Computed values

HfCp(NMe2)3 adsorbed on hydroxylated β-Ga2O3(010), with 5.8 terminal OH and 5.8 bridging OH per nm², coverage 0.73 per nm², intact | r2SCAN+rVV10 (remark: at best metastable, as a reacted form is lower in r2SCAN+rVV10) | closest H···N hydrogen-bonding contact, surface O-H as donor: 1.74 Å | largest change in Hf-N bond length on adsorption: 0.053 Å | largest change in Hf-C bond length on adsorption: -0.038 Å | largest change in C-N bond length on adsorption: 0.013 Å
SiMe3Cl adsorbed on AlN(0001), with OH on three in four of the top Al atoms and H2O on the rest, coverage 1.00 per nm², intact | r2SCAN+rVV10 (remark: the slab has an unscreened polarization field; the surface is metastable, as it has a lower form) | closest H···Cl hydrogen-bonding contact, surface O-H as donor: 2.47 Å | largest change in Si-Cl bond length on adsorption: 0.020 Å